How well do first-principles methods describe CaTh(PO4)2 (P21)?

Density
- experiment: 5.26 g/cm³ (brabantite, calculated from X-ray cell, unheated)
- calculated, r2SCAN: 5.28 g/cm³